crystal  system  method  remark  log10(θ) at adsorption-desorption equilibrium for the intact molecule, 250 °C, reactions ignored
amorphous SiO2 surface with an OH density of 4.1 nm⁻²  H2 adsorbed on a full inhibitor layer of acetic acid (bound by AcOH + OH* → C2H3O2* + H2O; 3.4 per nm²), 1.45 nm² cell, gas at 10 Pa  transition-state theory on optB88-vdW//r2SCAN+rVV10  r2SCAN+rVV10 missed its lab check on layers' densities and losses; one patch of a glass that a learned potential made; the slab has a lower form  -7.0